Computed values

C (space group Fd-3m), B on C's site next to Sn on C's site, charge +1 by r²SCAN (remark: such values missed their lab check; one k-point can split like atoms by about 0.3 eV) -> mean initial-state C 1s binding energy shift of 3 atoms at 1.8 Å from the defect centre, relative to the pristine crystal 0.78 eV, mean initial-state C 1s binding energy shift of 3 atoms at 2.5 Å from the defect centre, relative to the pristine crystal -0.37 eV, mean initial-state C 1s binding energy shift of 2 atoms at 2.6 Å from the defect centre, relative to the pristine crystal 0.91 eV, average initial-state C 1s core-level shift (CLS, binding-energy scale) from pristine bulk for 2 atoms in the shell 2.9 Å from the defect center, lower in value of the shell's 2 environments 0.76 eV, carbon 1s initial-state chemical shift in binding energy, referenced to the perfect lattice and averaged over the 3 atoms in the higher-valued of 2 distinct sets lying 2.9 Å from the centre of the defect 1.44 eV, mean initial-state C 1s binding energy shift of 3 atoms at 3.3 Å from the defect centre, relative to the pristine crystal 1.00 eV
ZnF2(110) with a single extra ZnF2 formula unit, ligand transfer F* + AlCl(CH3)2 → CH3* + AlFCl(CH3), which hands CH3 to the added Zn atom (originally bonded to 5 F), 1.65 nm² cell by HSE06-D3(BJ)//r2SCAN+rVV10 (remark: r2SCAN+rVV10 missed its lab check on barriers; a higher saddle may lie on the way; a surface atom is also pulled from its site) -> activation energy from the adsorbed state 0.39 eV, transition-state energy vs. reactants at infinite separation -1.93 eV, reverse activation barrier relative to the adsorbed products 0.83 eV
gas-phase reaction W(O)Me4 → W(O)Me3 + Me by a collision-limit estimate on ωB97M(2)//PBE0-D3(BJ) (remark: not checked against measurements) -> log10 of the upper-bound first-order rate constant (s⁻¹) in the high-pressure limit at 200 °C -2.6, log10 of the upper-bound first-order rate constant (s⁻¹) in the high-pressure limit at 300 °C 1.2, log10 of the upper-bound first-order rate constant (s⁻¹) in the high-pressure limit at 400 °C 3.8
adsorbate-free α-quartz SiO2(0001) terminated by siloxane bridges, etch step (*O)3SiF + HF(g) + H2O(g) → (*O)2SiF2 + *OH + H2O(g) (HF breaking the Si-O back bond, with H2O as the proton's relay; once the site has reacted with 1 HF), 1.44 nm² cell by RPBE//r2SCAN+rVV10 (remark: r2SCAN+rVV10 missed its lab check on barriers) -> activation energy from the adsorbed state 0.83 eV, relative TS energy (separated reactants = 0) 0.54 eV, E_a,rev (from adsorbed products) 0.22 eV
interstitial-type O defect near the interface of an orthorhombic Hf0.5Zr0.5O2(100) layer on non-crystalline Al2O3, 0.6 Å into the orthorhombic Hf0.5Zr0.5O2 from interface 1, bonded to 1 Hf + 1 O + 1 Zr at charge 0, bonded to 2 Al + 1 Hf + 1 Zr at charge -2 by HISS (remark: one site in one model; the defect moves or rebonds away from this site; its depth differs with its charge; the same calculation in HSE06 missed its lab check) -> (0/-2) charge transition level above the VBM of orthorhombic Hf0.5Zr0.5O2 3.15 eV
reaction Sc(Me-amd)Cp2* → Sc(cyclo[CCHCHCHCH])(Me-amd)(Cp)* + H* on Al/Sc-terminated Al3Sc(111) precovered with 6.9 CH3 per nm², 2.03 nm² cell, Me-amd: N,N'-dimethylacetamidinate by harmonic transition-state theory on RPBE//rev-vdW-DF2 (remark: may be too fast, as any rise to the separated fragments isn't counted) -> base-10 logarithm of the reaction probability per incident gas molecule at 300 °C, if not blocked by the layer -34.7
borosilicate glass with a 4:15 molar ratio of boron to silicon (model composition Si30B8O72), reaction Si-O + H2 → Si-H + H-O of one molecule with one Si-O bond, at one 1.63 Å bond picked as typical, with the attacked Si bonded to 4 O, and the leaving O to 2 Si at an angle of 124° to the bond, at the transition state by r2SCAN+rVV10 (remark: the glass is a bond-switching model) -> net atomic charge on the attacked Si (Bader) 3.20 e, leaving O Bader charge -1.53 e, q_Bader(attacking H of the molecule) -0.61 e, Bader charge of the transferred hydrogen 0.57 e
hexagonal La2O3 (space group P-3m1, #164), defect pair of a H interstitial defect and Hf substituting for La, charge 0, at a 4-fold site of O, Cs symmetry, local vibrational mode: the 3rd highest of 5 by r²SCAN -> harmonic frequency 818 1/cm, harmonic wavenumber for a supercell of 70 lattice sites with single-k-point sampling 812 1/cm, harmonic wavenumber with deuterium substituted for the hydrogen atom of the defect 620 1/cm
yttrium and phosphorus co-doped tetragonal-phase HfO2 (P42/nmc), at 3.12% and 3.12% of cation sites, respectively, stress-free, one quasi-random Hf30YPO64 cell by LDA (remark: the same calculation in r2SCAN+rVV10 missed its lab check; the cell is held, and may deform if free) -> orientationally averaged static dielectric constant, clamped cell 41.9, minimum principal static dielectric constant (clamped, constant strain) 25.0, middle eigenvalue of the static dielectric tensor at fixed strain 47.9, ε_max^S (static, largest principal value) 52.8
amorphous indium gallium zinc oxide with an atomic ratio of In:Ga:Zn = 1:3:6, O atom (bonded to 1 Ga and 2 Zn; to 1 Ga and 3 Zn without the defect; 1.68 Å from the defect) at interstitial H (charge +1; as a hydroxyl; nearest metals Zn at 2.5 Å, Ga at 2.7 Å, In at 2.8 Å, Zn at 3.0 Å and Zn at 3.1 Å) by HSE06 on r2SCAN geometries (remark: such values missed their lab check; a learned potential made the glass) -> ¹⁷O quadrupole coupling C_Q (eQV_zz/h) -2.96 MHz
zinc-blende GaAs (space group F-43m), Cu on Ga's site next to interstitial Li, charge -1, atom: Li with 1 Cu at 2.38 Å, 3 Ga at 2.64 Å and 6 As at 2.69 to 2.91 Å, part of the defect by HSE06 ΔSCF on r2SCAN geometries (remark: such values missed their lab check, which had only other elements; one k-point can split like atoms by about 0.3 eV) -> Li 1s XPS chemical shift vs. Li on the Ga site (q = -2) 2.48 eV
(111) face of bare aluminum, ordered monolayer of the alkyne C20H38 (R-C≡CH → RCC* + ½ H2, R = octadecyl), 3.63 molecules per nm², 1 per cell by optB88-vdW on rev-vdW-DF2 geometries (remark: not checked against measurements; a thicker slab binds a little more weakly) -> SAM formation energy per molecule vs the unfunctionalized surface and gas-phase precursor (negative if exothermic) -2.63 eV
N_O with added H near the a-Al2O3/a-InGa3Zn2O8 interface, 0.2 Å into the amorphous InGa3Zn2O8 from interface 1 by HSE06 (remark: one site in one model; the passivant doesn't stay bonded at the defect; this method missed its lab check) -> Fermi-contact term A_iso for N-14, atom of highest spin density, q = +5 13.2 MHz
β-ZrF4(100) with one added ZrF4 unit, reaction Zr* + F* + CF3COOH(g) → Zr(CF3COO)* + HF(g) at the added Zr atom (originally bonded to 6 F), 1.54 nm² cell by HSE06-D3(BJ)//r2SCAN+rVV10 (remark: not checked against measurements) -> ΔE_uptake of the ligand -0.41 eV
amorphous In-Ga-Zn oxide (In:Ga:Zn = 1:1:2), O atom (bonded to 2 Ga and 2 Zn; to 1 In, 1 Ga and 2 Zn without the defect; 2.94 Å from the defect) at interstitial H (charge -1; as a hydroxyl; nearest metals Zn at 2.4 Å, In at 2.6 Å, In at 2.7 Å, Ga at 2.9 Å and Zn at 2.9 Å) by r²SCAN (remark: not checked against measurements; a learned potential made the glass; it may ionize in a larger cell; metals trap two of the electrons, and in HSE06 such forms are almost never as stable as charge +1; includes a lasting rearrangement of the glass; without the cell's charged background, about 0.2 eV higher per unit of positive charge; with the core hole its sign may differ) -> O 1s binding energy shift without final-state effects, relative to the O average in the defect-free film 0.23 eV, ΔE_B(O 1s, initial state) with respect to the same site in the defect-free cell 0.62 eV
m-HfO2, defect pair of a Li interstitial defect and Al substituting for Hf, charge +1, spin 1/2, about C1 symmetry, nucleus: O with 3 Hf at 2.09 to 2.17 Å and 1 O at 2.17 Å, 2.17 Å from the atom with the most spin by HSE06 -> l = 1 component of the spin population in the atom's PAW sphere 0.380 electrons